formula & symmetry & case & theory & maximum first-shell V–neighbour separation r$_{max}$ [Å] & perpendicular strain ε$_⊥$ along the (100) normal [%] \\
\hline
VNbO4 & Cmmm & +1% biaxial strain in the (100) plane & GGA-PBE & 2.060 & -0.344 \\